DFT results

SiO2 with an amorphous structure, one CH4 molecule, at the bottleneck of one simulation cell, within a ring of 7 Si and 7 O, centered 2.02 Å from the nearest atom of the unperturbed glass, shortest contact H···O 1.96 Å
functional: r2SCAN+rVV10
remark: a learned potential made the glass
length of the jump through the saddle point: 4.8 Å
net displacement of the most displaced host atom in the barrier-crossing event: 0.5 Å
E_TS − E(shallower site) for that single hop at coarser settings: 1.17 eV
single-jump E_a from the more stable side (coarser settings): 1.48 eV